DFT-HSE06 gives the Sr_Ga defect in α-GaN (charge +1, spin 1, about Cs symmetry, nucleus: Ga with 4 N at 1.91 to 1.99 Å, 1.99 Å from the atom with the most spin, mean of 2 alike) a quadrupole coupling eQVzz/h of ⁶⁹Ga of 26.4 MHz, a field-gradient asymmetry η of 0.64, a net spin on the atom (in its Voronoi cell) of -0.005 electrons, a net s spin on the atom (in its PAW sphere) of -0.004 electrons, a net p spin on the atom (in its PAW sphere) of -0.011 electrons and a net d spin on the atom (in its PAW sphere) of 0.008 electrons.